DFT results

GaB3N3As in Cm, two-dimensional (2D) nanosheet, 1 layer by HSE06@PBE (remark: doubtful) => ionization potential 3.83 eV
AlSb in P3m1, V(Al)^×, under +0.8% of biaxial strain in the (0001) plane, 36-atom cell by PBEsol (remark: doubtful) => total magnetic moment per cell 0.495 μB, largest local spin magnetic moment μ_spin 0.034 μB